DFT results

Tl4CoBr6 [Cc] by r2SCAN+U+rVV10 -> electric field gradient V_zz at Co 2.07 ×10²¹ V/m², asymmetry parameter η of the Co EFG tensor 0.91, abs(C_Q) for Co 21.0 MHz, Co NQR frequency ν_NQR (highest line) 4.11 MHz